DFT results

r2SCAN run on Ge₄SSeTe₂ [Cm] (remark: doubtful: it includes the strain energy of another functional's geometry) finished: E_rel (reference: Pm ordering, 33% unlike pairs) = 0.320 meV atom⁻¹
PBEsol run on TiVGe4 [F222], -2.4% biaxial strain in the (001) plane finished: density of electronic states g(E) within roughly 0.2 eV on either side of the Fermi level = 0.379 states/eV per atom, half-trace of the in-plane stress tensor (compression negative) = -7.100 GPa
PET-OMat-S (machine-learned potential) run on BiLiS₂ [Amm2] finished: heat of formation = -0.62 eV/atom
PBE run on V₂MnCrO₈ [C2/m], +1% biaxial strain in the (001) plane, other dimensions held finished: net spin moment = 0.58 Bohr magnetons per atom